Calculated properties

## NaCuAgPS4 (#82)
HSE06 results
calculated band gap: 2.96 eV